1. gaseous Nb(NtBu)Cl2⁻, triplet, anion of: (tert-butylimido)dichloroniobium: B2GP-PLYP-D3(BJ)//ωB97X-D3(BJ) (remark: the singlet is spin-contaminated, so the true gap may differ much; a ground state's spin is unsure) electronic energy of the singlet state with respect to the triplet state 0.08 eV
2. gaseous PdO(OH)⁻, triplet, anion of: hydroxooxopalladium: ωB97M-V//ωB97X-D3(BJ) (remark: the singlet is spin-contaminated, so the true gap is probably about twice this) electronic energy of the singlet state with respect to the triplet state 0.35 eV
3. gaseous RhCl(CO), name: carbonylchlororhodium: B2GP-PLYP-D3(BJ)//ωB97X-D3(BJ) (remark: the singlet is spin-contaminated, so the true gap may differ much; a ground state's spin is unsure) electronic energy of the singlet state with respect to the triplet state 0.22 eV
4. gaseous RuF3⁺, triplet, cation of: ruthenium trifluoride: PBE0-D3(BJ)//ωB97X-D3(BJ) (remark: the singlet is spin-contaminated, so the true gap is probably about twice this; a ground state's spin is unsure) electronic energy of the singlet state with respect to the triplet state 0.34 eV
5. gaseous MoCp2Me⁺, triplet, cation of: bis(cyclopentadienyl)(methyl)molybdenum: r²SCAN-D4//ωB97X-D3(BJ) (remark: a ground state's spin is unsure) electronic energy of the singlet state with respect to the triplet state 0.20 eV
6. gaseous MoCpMe2⁺, triplet, cation of: (cyclopentadienyl)dimethylmolybdenum: r²SCAN-D4//ωB97X-D3(BJ) (remark: a ground state's spin is unsure) electronic energy of the singlet state with respect to the triplet state 0.31 eV
7. gaseous Nb(NH2)4⁻, triplet, anion of: tetraamidoniobium: B2GP-PLYP-D3(BJ)//ωB97X-D3(BJ) (remark: a ground state's spin is unsure; the ion is at best metastable) electronic energy of the singlet state with respect to the triplet state -0.03 eV
8. gaseous TaS⁻, triplet, anion of: tantalum monosulfide: PBE0-D3(BJ)//ωB97X-D3(BJ) (remark: the singlet is spin-contaminated, so the true gap is probably about twice this) electronic energy of the singlet state with respect to the triplet state 0.36 eV
9. gaseous V(SH)3, name: tris(sulfanyl)vanadium: B2GP-PLYP-D3(BJ)//ωB97X-D3(BJ) (remark: the singlet is spin-contaminated, so the true gap is probably about twice this) electronic energy of the singlet state with respect to the triplet state 0.44 eV
10. gaseous ZrCp(OH), name: (cyclopentadienyl)(hydroxo)zirconium: ωB97M-V//ωB97X-D3(BJ) (remark: the singlet is spin-contaminated, so the true gap is probably about twice this) electronic energy of the singlet state with respect to the triplet state 0.09 eV
11. gaseous ReBr4⁺, triplet, cation of: rhenium tetrabromide: ωB97M-V//ωB97X-D3(BJ) (remark: the singlet is spin-contaminated, so the true gap is probably about twice this) electronic energy of the singlet state with respect to the triplet state 0.26 eV
12. gaseous HfF(NH3)⁻, triplet, anion of: amminefluorohafnium: r²SCAN-D4//ωB97X-D3(BJ) (remark: the singlet is spin-contaminated, so the true gap is probably about twice this; a ground state's spin is unsure; more diffuse functions might bind the anion more) electronic energy of the singlet state with respect to the triplet state 0.01 eV
13. gaseous MoF3(NH2), name: amidotrifluoromolybdenum: r²SCAN-D4//ωB97X-D3(BJ) (remark: the singlet is spin-contaminated, so the true gap may differ much) electronic energy of the singlet state with respect to the triplet state 0.27 eV
14. gaseous ScBr, name: scandium monobromide: PBE0-D3(BJ)//ωB97X-D3(BJ) (remark: the singlet is spin-contaminated, so the true gap may differ much; a ground state's spin is unsure) electronic energy of the singlet state with respect to the triplet state 0.10 eV
15. gaseous NiH⁻, triplet, anion of: nickel monohydride: r²SCAN-D4//ωB97X-D3(BJ) (remark: the singlet is spin-contaminated, so the true gap is probably about twice this; a ground state's spin is unsure) electronic energy of the singlet state with respect to the triplet state 0.20 eV
16. gaseous Mo(OMe)3⁻, triplet, anion of: trimethoxomolybdenum: ωB97M-V//ωB97X-D3(BJ) (remark: the singlet is spin-contaminated, so the true gap is probably about twice this) electronic energy of the singlet state with respect to the triplet state 0.39 eV
17. gaseous OsH2, name: osmium dihydride: r²SCAN-D4//ωB97X-D3(BJ) (remark: the singlet is spin-contaminated, so the true gap is probably about twice this) electronic energy of the singlet state with respect to the triplet state 0.31 eV
18. gaseous Zr(OH)⁺, triplet, cation of: hydroxozirconium: r²SCAN-D4//ωB97X-D3(BJ) (remark: the singlet is spin-contaminated, so the true gap is probably about twice this) electronic energy of the singlet state with respect to the triplet state 0.22 eV
19. gaseous TiCl(NH2), name: amidochlorotitanium: ωB97M-V//ωB97X-D3(BJ) (remark: the singlet is spin-contaminated, so the true gap is probably about twice this) electronic energy of the singlet state with respect to the triplet state 0.34 eV
20. gaseous Ni(OMe)⁻, triplet, anion of: methoxonickel: B2GP-PLYP-D3(BJ)//ωB97X-D3(BJ) (remark: the singlet is spin-contaminated, so the true gap is probably about twice this; a ground state's spin is unsure) electronic energy of the singlet state with respect to the triplet state -0.29 eV
21. gaseous ZrF⁻, triplet, anion of: zirconium monofluoride: PBE0-D3(BJ)//ωB97X-D3(BJ) (remark: the singlet is spin-contaminated, so the true gap is probably about twice this) electronic energy of the singlet state with respect to the triplet state 0.25 eV
22. gaseous IrI4⁻, triplet, anion of: iridium tetraiodide: ωB97M-V//ωB97X-D3(BJ) (remark: a ground state's spin is unsure) electronic energy of the singlet state with respect to the triplet state 0.17 eV
23. gaseous RuH3⁺, triplet, rearranged, cation of: ruthenium trihydride: PBE0-D3(BJ)//ωB97X-D3(BJ) (remark: the singlet is spin-contaminated, so the true gap is probably about twice this) electronic energy of the singlet state with respect to the triplet state 0.30 eV
24. gaseous Ru(EtCp)(CO)⁻, triplet, anion of: carbonyl(ethylcyclopentadienyl)ruthenium: PBE0-D3(BJ)//ωB97X-D3(BJ) (remark: the singlet is spin-contaminated, so the true gap is probably about twice this) electronic energy of the singlet state with respect to the triplet state 0.15 eV
25. gaseous WOBr⁺, triplet, cation of: bromooxotungsten: r²SCAN-D4//ωB97X-D3(BJ) (remark: the singlet is spin-contaminated, so the true gap is probably about twice this) electronic energy of the singlet state with respect to the triplet state 0.22 eV
26. gaseous SeF⁺, triplet, cation of: selenium monofluoride: PBE0-D3(BJ)//ωB97X-D3(BJ) (remark: the singlet is spin-contaminated, so the true gap is probably about twice this) electronic energy of the singlet state with respect to the triplet state 0.39 eV
27. gaseous Ir(NH3)⁺, triplet, cation of: ammineiridium: ωB97M-V//ωB97X-D3(BJ) (remark: the singlet is spin-contaminated, so the true gap is probably about twice this) electronic energy of the singlet state with respect to the triplet state 0.23 eV
28. gaseous WOF⁺, triplet, cation of: fluorooxotungsten: PBE0-D3(BJ)//ωB97X-D3(BJ) (remark: the singlet is spin-contaminated, so the true gap is probably about twice this) electronic energy of the singlet state with respect to the triplet state 0.34 eV
29. gaseous NiCl2(PH3), name: dichloro(phosphine)nickel: B2GP-PLYP-D3(BJ)//ωB97X-D3(BJ) (remark: the singlet is spin-contaminated, so the true gap may differ much) electronic energy of the singlet state with respect to the triplet state 0.41 eV
30. gaseous NbBr4⁻, triplet, anion of: niobium tetrabromide: r²SCAN-D4//ωB97X-D3(BJ) (remark: the singlet is spin-contaminated, so the true gap is probably about twice this) electronic energy of the singlet state with respect to the triplet state 0.44 eV
31. gaseous TaBr2⁺, triplet, cation of: tantalum dibromide: ωB97M-V//ωB97X-D3(BJ) (remark: the singlet is spin-contaminated, so the true gap is probably about twice this) electronic energy of the singlet state with respect to the triplet state 0.14 eV
32. gaseous B(vinyl)2⁻, triplet, anion of: divinylboron: PBE0-D3(BJ)//ωB97X-D3(BJ) (remark: the singlet is spin-contaminated, so the true gap is probably about twice this) electronic energy of the singlet state with respect to the triplet state 0.10 eV